Simulation summary

NiAs-type CrSe [P63/mmc] by r2SCAN → average partial charge on chromium by Bader partitioning 1.08 e, average partial charge on selenium by Bader partitioning -1.08 e
BaYFe4O7 [C2] by r2SCAN+U → average partial charge on barium by Bader partitioning 1.58 e, average partial charge on yttrium by Bader partitioning 2.25 e, average partial charge on iron by Bader partitioning 1.45 e, average partial charge on oxygen by Bader partitioning -1.38 e
InTl4Rb3I8 [R-3m, rhombohedral] by r2SCAN+rVV10 → average partial charge on rubidium by Bader partitioning 0.81 e, average partial charge on thallium by Bader partitioning 0.60 e, average partial charge on indium by Bader partitioning 0.64 e, average partial charge on iodine by Bader partitioning -0.68 e
ThSrRb2S4 [P2/m, monoclinic] by r2SCAN+rVV10 → average partial charge on rubidium by Bader partitioning 0.80 e, average partial charge on strontium by Bader partitioning 1.52 e, average partial charge on thorium by Bader partitioning 2.37 e, average partial charge on sulfur by Bader partitioning -1.37 e
WTeO6 [P2_1/c, monoclinic] by r2SCAN → average partial charge on tungsten by Bader partitioning 3.25 e, average partial charge on tellurium by Bader partitioning 3.64 e, average partial charge on oxygen by Bader partitioning -1.15 e
Al8Cr4Y [I4/mmm, tetragonal] by r2SCAN → average partial charge on yttrium by Bader partitioning 1.60 e, average partial charge on chromium by Bader partitioning -0.52 e, average partial charge on aluminum by Bader partitioning 0.06 e
PtPd2Mg4 [R-3m, rhombohedral] by r2SCAN → average partial charge on magnesium by Bader partitioning 1.54 e, average partial charge on palladium by Bader partitioning -2.08 e, average partial charge on platinum by Bader partitioning -2.01 e
Zr2I3Cl3 [Amm2, orthorhombic] by r2SCAN+rVV10 → average partial charge on zirconium by Bader partitioning 1.82 e, average partial charge on iodine by Bader partitioning -0.53 e, average partial charge on chlorine by Bader partitioning -0.69 e
Y3Zn3Al [C2/m] by r2SCAN → average partial charge on yttrium by Bader partitioning 1.51 e, average partial charge on zinc by Bader partitioning -1.51 e, average partial charge on aluminum by Bader partitioning -0.02 e
C4H14Cl2N2S2Te [P-1] by r2SCAN+rVV10 → average partial charge on carbon by Bader partitioning 0.10 e, average partial charge on hydrogen by Bader partitioning 0.25 e, average partial charge on nitrogen by Bader partitioning -1.15 e, average partial charge on tellurium by Bader partitioning 0.61 e, average partial charge on sulfur by Bader partitioning -0.32 e, average partial charge on chlorine by Bader partitioning -0.77 e
ZnCdKCl5 [C2/c, monoclinic] by r2SCAN+rVV10 → average partial charge on potassium by Bader partitioning 0.88 e, average partial charge on cadmium by Bader partitioning 1.24 e, average partial charge on zinc by Bader partitioning 1.18 e, average partial charge on chlorine by Bader partitioning -0.66 e
lead sesquioxide [R-3c, rhombohedral] by r2SCAN → average partial charge on lead by Bader partitioning 1.78 e, average partial charge on oxygen by Bader partitioning -1.18 e
Co2Ga5 [P63/mmc] by r2SCAN → average partial charge on cobalt by Bader partitioning -0.54 e, average partial charge on gallium by Bader partitioning 0.21 e
Ta3VMn4 [P4/mmm] by r2SCAN → average partial charge on tantalum by Bader partitioning 0.64 e, average partial charge on vanadium by Bader partitioning 0.65 e, average partial charge on manganese by Bader partitioning -0.64 e
Tl2Li2Se3S [C2, monoclinic] by r2SCAN+rVV10 → average partial charge on lithium by Bader partitioning 0.88 e, average partial charge on thallium by Bader partitioning 0.81 e, average partial charge on selenium by Bader partitioning -0.80 e, average partial charge on sulfur by Bader partitioning -0.96 e
Mn3TaHf2 [P6_3/mmc, hexagonal] by r2SCAN → average partial charge on hafnium by Bader partitioning 1.16 e, average partial charge on tantalum by Bader partitioning -0.57 e, average partial charge on manganese by Bader partitioning -0.59 e
Sn3Pd12Nb [P4/mmm, tetragonal] by r2SCAN → average partial charge on niobium by Bader partitioning 1.55 e, average partial charge on palladium by Bader partitioning -0.34 e, average partial charge on tin by Bader partitioning 0.83 e
CuHo3GeS7 [P6_3, hexagonal] by r2SCAN → average partial charge on holmium by Bader partitioning 1.98 e, average partial charge on copper by Bader partitioning 0.38 e, average partial charge on germanium by Bader partitioning 1.44 e, average partial charge on sulfur by Bader partitioning -1.11 e
Sc2Ag3Sn3 [Pmmm] by r2SCAN → average partial charge on scandium by Bader partitioning 1.47 e, average partial charge on silver by Bader partitioning -0.43 e, average partial charge on tin by Bader partitioning -0.55 e
Ga2MnBr8 [C2/m, monoclinic] by r2SCAN+U+rVV10 → average partial charge on manganese by Bader partitioning 1.36 e, average partial charge on gallium by Bader partitioning 1.40 e, average partial charge on bromine by Bader partitioning -0.52 e
TlNiO3 [Pnma] by r2SCAN+U → average partial charge on thallium by Bader partitioning 1.65 e, average partial charge on nickel by Bader partitioning 1.46 e, average partial charge on oxygen by Bader partitioning -1.04 e
Y2Co12P7 [P-6] by r2SCAN → average partial charge on yttrium by Bader partitioning 1.70 e, average partial charge on cobalt by Bader partitioning 0.13 e, average partial charge on phosphorus by Bader partitioning -0.71 e
AgYSrTeSe2 [Cmcm, orthorhombic] by r2SCAN+rVV10 → average partial charge on silver by Bader partitioning 0.00 e, average partial charge on strontium by Bader partitioning 1.52 e, average partial charge on yttrium by Bader partitioning 1.93 e, average partial charge on tellurium by Bader partitioning -1.02 e, average partial charge on selenium by Bader partitioning -1.22 e
In2SbAs [I-42d, tetragonal] by r2SCAN+rVV10 → average partial charge on indium by Bader partitioning 0.68 e, average partial charge on antimony by Bader partitioning -0.55 e, average partial charge on arsenic by Bader partitioning -0.82 e